DFT results

compound; symmetry; method; remark; bulk modulus B [GPa]
TiTa2Si2C5; P3m1; HSEsol; -; 220
YZn3InO6; R3m; PBEsol; -; 124
La3O4At; P4/mmm; PET-MAD-S 1.6 (machine-learned potential); -; 50
W3Fe; R-3m; EAM (force field); -; 255
MoW2N3; R32; PBEsol; -; 397
Be2Cd2ZnHgS6; Cm; PET-OMAD-S (machine-learned potential); -; 68
Y4RuZn3; P4/mmm; PBEsol; -; 77
BaMnGa2Ge; P4/mmm; WC; -; 81
TlHBr; Immm; PET-MAD-S 1.6 (machine-learned potential); doubtful: the cell is unstable against strain in DFT; 6
Ba2SrAs2; P-3m1; MACE-MPA-0 (machine-learned potential); -; 26
MgGa2HfO6; R3; MACE-MPA-0 (machine-learned potential); -; 159
Al3B2As5; Imm2; PET-OMat-S (machine-learned potential); -; 81